Calculated properties

- PbSi4Ge5 in No. 8, neutral Pb antisite on the Si site (site 4 of 4), 30-atom cell: GGA-PBEsol N(E) within ~0.4 eV of EF 0.135 states/eV per atom
- NiSe2 (nickel diselenide) in No. 205, neutral vacant Ni site, 24-atom cell: GGA-PBEsol N(E) within ~0.4 eV of EF 0.598 states/eV per atom
- Y2SiGeO7 in Cm: MACE-MPA-0 (machine-learned potential) formation enthalpy -3.08 eV/atom
- BaSrZrPbO6 in No. 216: GGA-PBEsol max. Γ phonon freq. (computed cell) 767.6 cm-1
- Cd2AsCl in No. 160: PET-OMat-S (machine-learned potential) average volume per atom 31.3 A^3/atom
- As2Sb2Br3Cl3I6, sheet: r²SCAN average nearest-neighbor distance 2.532 Å, height difference Δz between the highest and lowest atoms 3.546 Å, lattice constant a 7.501 Å, unit-cell edge length b 12.99 Å, average Cl nearest-neighbor distance 2.223 Å, average Br nearest-neighbor distance 2.401 Å
- Na3AgIn2 in No. 227, neutral vacant Ag site, 24-atom cell, from the pure elements: SevenNet-0 (machine-learned potential) E_f 0.54 eV
- ZrNb3(0 1 0) surface in No. 65, 9.6 Å film: ADP (force field) surface energy per unit area 1.27 J/m²
- rock-salt TiN in Fm-3m, Bi substituting for Ti, 1 in 16: GGA-PBE N(E) within ~0.4 eV of EF 0.381 states/eV per atom
- cubic Laves phase ZrNi2, Ti substitutional on Zr, 25% Ti: LAK N(E) within ~0.4 eV of EF 0.924 states/eV per atom
- MoAl5 in No. 182: SCAN N(E) within ~0.4 eV of EF 0.194 states/eV per atom
- ε-dititanium nitride(1 0 0) surface, 5.0 Å film: WC (remark: doubtful: it includes the strain energy of another functional's geometry) surface energy per unit area 3.09 J/m²
- TeSe in No. 3, neutral Cu at an interstitial site, 24-atom cell, Se-rich: rVV10 E_f 0.72 eV
- defect chalcopyrite zinc gallium telluride in No. 82: r²SCAN average volume per atom 30.7 A^3/atom
- Y2Pt2BiSb in No. 160: GGA-PBE (remark: doubtful) elastic stiffness constant C44 42.27 GPa, Voigt-Reuss-Hill Poisson ratio ν_VRH 0.301, longitudinal wave velocity of the polycrystalline aggregate 3.867 km/s, transverse acoustic velocity vT in polycrystalline form 2.063 km/s, Debye characteristic temperature from elastic data 235.2 K
- LiC6 in No. 191, neutral O at an interstitial site, 42-atom cell, Li-rich: GGA-PBEsol E_f -0.36 eV